## Si-Si bond cleavage in SiF<sub>3</sub>-SiH<sub>2</sub>OH (a cluster model of silicon) by HF<sub>2</sub>⁻ in aqueous solution, 3 further explicit waters, etchant at 1 mol/L, associative path
DLPNO-CCSD(T)/CBS//B3LYP-D4 plus ωB97M-V/SMD solvation results
remark: this method missed its lab check
ΔG of the reactant complex vs. separated reactants (25 °C): 10.1 kJ/mol
activation free energy from the separated reactants to the first transition state (Si–F bond formation) at 25 °C: 7.4 kJ/mol
G(first intermediate, adduct) − G(separated reactants) at 25 °C: -20.2 kJ/mol
relative Gibbs energy of TS2 (Si-F formation and H transfer, 25 °C, separated reactants = 0): 9.6 kJ/mol
G<sub>rel</sub> of intermediate 2 (adduct, 25 °C, reference: reactants at infinite separation): 1.5 kJ/mol
ΔG<sub>rel</sub>(TS3) vs. separated reactants, Si-Si dissociation, 25 °C: 31.1 kJ/mol